First-principles data

| Formula | Symmetry | Case | Method | Remark | ΔHf [eV/atom] |
|---|---|---|---|---|---|
| AlCu4Pt3 | No. 160 | - | r2SCAN+D3(BJ) | - | -0.11 |
| Pd4Te | No. 43 | - | DFT-r2SCAN | - | -0.19 |
| Ag2In2STe3 | No. 5 | - | vdW-DF2 | - | -0.33 |
| GeScSe3 | No. 36 | two-dimensional crystal, 1 monolayer | r2SCAN+rVV10 | - | -0.99 |
| Ta4AlS8 | F-43m | - | SevenNet-l3i5 (machine-learned potential) | - | -1.07 |
| Nb4MoW3B4 | Cm | - | PET-MAD-S 1.6 (machine-learned potential) | - | -0.55 |
| CuF6MgNa | No. 149 | - | DFT-PBEsol | - | -2.42 |
| RuSb2Y6 | No. 189 | - | WC | doubtful: it includes the strain energy of another functional's geometry | -0.72 |
| AgCu3Ga4Pt8 | No. 71 | - | SG4 | doubtful: it includes the strain energy of another functional's geometry | -0.46 |
| Co2Fe13Pt | No. 123 | - | optPBE-vdW | doubtful: it includes the strain energy of another functional's geometry | -0.04 |
| Co3AlSi5 | C2/c | - | OFR2 | doubtful: it includes the strain energy of another functional's geometry | -0.46 |
| Cu4PtTa | No. 216 | - | DFT-HSE06 | - | -0.18 |
| Ba3Sr4 | No. 139 | - | PET-MAD-S 1.6 (machine-learned potential) | - | 0.00 |
| F6PdTa | No. 12 | two-dimensional crystal, 1 monolayer | vdW-DF3-opt2 | doubtful: it includes the strain energy of another functional's geometry | -2.47 |
| O12ReSc6 | No. 148 | - | DFT-HSE06 | - | -3.28 |
| CuFe2MnTe4 | No. 111 | - | MACE-MPA-0 (machine-learned potential) | not the ground state; doubtful: it relaxed to a cell whose proportions differ from the given one's by over 8% | -0.04 |
| Y2Zn3 | No. 63 | - | r2SCAN+SOC | doubtful: it includes the strain energy of another functional's geometry | -0.41 |
| Ca3Ga4Mg2 | No. 12 | - | DFT-PBEsol | - | -0.38 |
| Cl3FrTl | No. 225 | - | r2SCAN+D4 | - | -1.60 |
| Mn4Fe3NiGe4 | Imm2 | - | DFT-r2SCAN | doubtful | -0.12 |
| AsAuZr4 | No. 124 | - | DFT (LDA) | doubtful: it includes the strain energy of another functional's geometry | -0.66 |
| Bi3Ga4P | No. 215 | - | DFT-r2SCAN | - | -0.07 |
| Mo3Se8W | No. 44 | - | rVV10 | - | -0.56 |
| ScSe5 | No. 63 | two-dimensional crystal, 1 monolayer | PET-MAD-S 1.6 (machine-learned potential) | doubtful: it includes the strain energy of another functional's geometry | -0.66 |
| Cl3RbSn | No. 11 | - | OFR2 | - | -1.51 |
| Cr5Si2Ti | No. 115 | - | RPA@r2SCAN | - | -0.32 |
| AgCl3K | No. 15 | - | DFT-PBEsol | - | -1.05 |
| CN | No. 58 | - | RPA@r2SCAN | - | 0.45 |
| TaNb3As4Se4 | C2 | - | r2SCAN+SOC | - | -0.69 |
| YZr3 | No. 194 | - | SevenNet-l3i5 (machine-learned potential) | - | 0.06 |
| Ag3Mg3Zn2 | No. 71 | - | DFT-HSE06 | doubtful: it includes the strain energy of another functional's geometry | -0.16 |
| NZr2 | No. 141 | - | BEEF-vdW | doubtful: it includes the strain energy of another functional's geometry | -1.20 |